r²SCAN predicts that GaAuBaSe3 [P4cc, No. 103] has a formation energy of -1.16 eV/atom.

r2SCAN+U gives BaFeO2 [P3121] a bulk modulus of 86 GPa.

r²SCAN predicts that MnScZrS4 [Imma] has a density of 3.57 g/cm³, an energy above competing phases of 32 meV/atom, a cohesive energy of 5.28 eV/atom and a states at Fermi level of 0.31 per eV per atom.

HSE gives ScFe3O6 [R32, No. 155] a largest atomic moment of 3.96 μB, a magnetisation of 0.00 T and a lead of parallel spins over the best other order of -188 meV per magnetic atom.